DFT results

[HSE] CaHgO2 [R-3m]: calculated smallest direct gap = 4.25 eV
[r²SCAN] ZrV26 [Im-3m, No. 229]: mass per unit volume = 6.22 g/cm³, atomization energy per atom = 4.70 eV per atom, N(E_F) = 0.95 per eV per atom
[r²SCAN] TiCuGe [I4/mmm, No. 139]: modulus of rigidity = 73 GPa, Young's modulus = 189 GPa
[r2SCAN+rVV10] In8SeS5Cl6 [Cm, No. 8]: mass per unit volume = 4.20 g/cm³, energy above the lowest-energy combination of other phases = 22 meV per atom, atomization energy per atom = 3.34 eV per atom
[r2SCAN+rVV10] nitratine (NaNO3) [R-3c]: E_ST(h⁺) = 0.96 eV, hole polaron level depth (ε_pol − E_VBM) = 2.06 eV
[r2SCAN+rVV10] MgZnGe2Te5 [P3m1, No. 156], (01-11)-oriented surface: surface energy = 0.3 J/m²
[r²SCAN] SrW4Re2N9 [Amm2, No. 38]: E_f = -0.5 eV per atom
[r²SCAN] MgZn2O3 [Immm]: modulus of rigidity = 90 GPa, Young's modulus = 231 GPa